Computed values

Calculations on the reaction HCl(g) → HCl(surface, split or whole) on β-Si3N4(10-10) with 4.5 NH2 and 4.5 NH per nm², after adsorbing 1.5 HCl per nm² (1.32 nm² cell) with HSE06//r2SCAN+rVV10 (remark: not checked against measurements) yield a mean ΔE$_{rxn}$ from zero up to this coverage of -1.18 eV and a ΔE$_{r}$ averaged over the coverage interval starting at 0.8 nm⁻² and ending at this coverage of -1.09 eV.